* Zr₃O₃N₂ [Cm]: DFT-r2SCAN (remark: signs depend on the cell's orientation) piezoelectric matrix element e11 (stress-charge form) 0.18 C/m², piezoelectric matrix element e12 (stress-charge form) 0.36 C/m², piezoelectric matrix element e13 (stress-charge form) 0.06 C/m², piezoelectric matrix element e15 (stress-charge form) -0.01 C/m², piezoelectric matrix element e24 (stress-charge form) 0.09 C/m², piezoelectric matrix element e26 (stress-charge form) 0.14 C/m²
* CrGaCoO₄ [P4₁22]: r2SCAN+U and HSE06 (remark: signs depend on the cell's orientation) piezoelectric matrix element e14 (stress-charge form) 0.00 C/m²
* InHoBa₂Se₅ [Cmc2₁]: r2SCAN+rVV10 and r2SCAN (remark: signs depend on the cell's orientation) piezoelectric matrix element e15 (stress-charge form) 0.04 C/m², piezoelectric matrix element e24 (stress-charge form) 0.12 C/m², piezoelectric matrix element e31 (stress-charge form) 0.01 C/m², piezoelectric matrix element e32 (stress-charge form) 0.26 C/m², piezoelectric matrix element e33 (stress-charge form) 0.07 C/m²
* V₃TiO₈ [Cc]: r2SCAN+U and HSE06 (remark: signs depend on the cell's orientation) piezoelectric matrix element e31 (stress-charge form) 0.16 C/m², piezoelectric matrix element e32 (stress-charge form) -0.24 C/m², piezoelectric matrix element e33 (stress-charge form) 0.36 C/m², piezoelectric matrix element e35 (stress-charge form) -0.17 C/m²
* BiAl₂As [I4̄2d]: r2SCAN+rVV10 and r2SCAN (remark: signs depend on the cell's orientation) piezoelectric matrix element e14 (stress-charge form) 0.14 C/m², piezoelectric matrix element e36 (stress-charge form) 0.16 C/m²
* BaCaSn2O6 [Pmn21]: DFT-r2SCAN (remark: signs depend on the cell's orientation) piezoelectric matrix element e15 (stress-charge form) -0.27 C/m², piezoelectric matrix element e24 (stress-charge form) -0.24 C/m², piezoelectric matrix element e31 (stress-charge form) 0.09 C/m², piezoelectric matrix element e32 (stress-charge form) -0.12 C/m², piezoelectric matrix element e33 (stress-charge form) -0.50 C/m²
* SnLi₂Se₃ [Cc]: r2SCAN+rVV10 and r2SCAN (remark: signs depend on the cell's orientation) piezoelectric matrix element e31 (stress-charge form) -0.11 C/m², piezoelectric matrix element e32 (stress-charge form) -0.09 C/m², piezoelectric matrix element e33 (stress-charge form) 0.20 C/m², piezoelectric matrix element e35 (stress-charge form) -0.01 C/m²
* γ-AlNaO₂: DFT-r2SCAN (remark: signs depend on the cell's orientation) piezoelectric matrix element e14 (stress-charge form) 0.04 C/m²
* In₅S₅Br [Pmn2₁]: DFT-r2SCAN (remark: signs depend on the cell's orientation) piezoelectric matrix element e15 (stress-charge form) -0.04 C/m², piezoelectric matrix element e24 (stress-charge form) 0.03 C/m², piezoelectric matrix element e31 (stress-charge form) -0.10 C/m², piezoelectric matrix element e32 (stress-charge form) -0.32 C/m², piezoelectric matrix element e33 (stress-charge form) -0.29 C/m²
* Ti₄Ca₄GeSi₃O₂₀ [P1]: DFT-r2SCAN (remark: signs depend on the cell's orientation) piezoelectric matrix element e31 (stress-charge form) -0.08 C/m², piezoelectric matrix element e32 (stress-charge form) 0.01 C/m², piezoelectric matrix element e33 (stress-charge form) 0.02 C/m², piezoelectric matrix element e34 (stress-charge form) 0.00 C/m², piezoelectric matrix element e35 (stress-charge form) -0.01 C/m², piezoelectric matrix element e36 (stress-charge form) 0.01 C/m²
* V₃Ba₂O₉ [P2₁]: PBEsol+U (remark: signs depend on the cell's orientation) piezoelectric matrix element e14 (stress-charge form) -0.13 C/m², piezoelectric matrix element e16 (stress-charge form) 0.10 C/m², piezoelectric matrix element e21 (stress-charge form) 0.42 C/m², piezoelectric matrix element e22 (stress-charge form) -0.33 C/m², piezoelectric matrix element e23 (stress-charge form) 0.01 C/m², piezoelectric matrix element e25 (stress-charge form) 0.04 C/m²
* Ca2La2MgTi3O12 [P1]: DFT-r2SCAN (remark: signs depend on the cell's orientation) piezoelectric matrix element e11 (stress-charge form) 2.65 C/m², piezoelectric matrix element e12 (stress-charge form) 4.35 C/m², piezoelectric matrix element e13 (stress-charge form) 1.34 C/m², piezoelectric matrix element e14 (stress-charge form) 1.24 C/m², piezoelectric matrix element e15 (stress-charge form) -0.41 C/m², piezoelectric matrix element e16 (stress-charge form) 0.20 C/m²
* In₂Ag₂SeS₃ [C2]: r2SCAN+rVV10 and r2SCAN (remark: signs depend on the cell's orientation) piezoelectric matrix element e14 (stress-charge form) 0.06 C/m², piezoelectric matrix element e16 (stress-charge form) -0.31 C/m², piezoelectric matrix element e21 (stress-charge form) -0.30 C/m², piezoelectric matrix element e22 (stress-charge form) -0.06 C/m², piezoelectric matrix element e23 (stress-charge form) 0.27 C/m², piezoelectric matrix element e25 (stress-charge form) 0.18 C/m²
* In₂ZnTe₂Se₂ [C2]: r2SCAN+rVV10 and r2SCAN (remark: signs depend on the cell's orientation) piezoelectric matrix element e34 (stress-charge form) -0.09 C/m², piezoelectric matrix element e36 (stress-charge form) 0.07 C/m²
* AgInGa4Te8 [C2]: r2SCAN+rVV10 and r2SCAN (remark: signs depend on the cell's orientation) piezoelectric matrix element e14 (stress-charge form) 0.01 C/m², piezoelectric matrix element e16 (stress-charge form) 0.05 C/m², piezoelectric matrix element e21 (stress-charge form) 0.10 C/m², piezoelectric matrix element e22 (stress-charge form) -0.03 C/m², piezoelectric matrix element e23 (stress-charge form) -0.09 C/m², piezoelectric matrix element e25 (stress-charge form) 0.01 C/m²
* Sc4Ti3O12 [P1]: DFT-r2SCAN (remark: signs depend on the cell's orientation) piezoelectric matrix element e21 (stress-charge form) 0.89 C/m², piezoelectric matrix element e22 (stress-charge form) 0.82 C/m², piezoelectric matrix element e23 (stress-charge form) 0.06 C/m², piezoelectric matrix element e24 (stress-charge form) -0.04 C/m², piezoelectric matrix element e25 (stress-charge form) -0.40 C/m², piezoelectric matrix element e26 (stress-charge form) -0.97 C/m²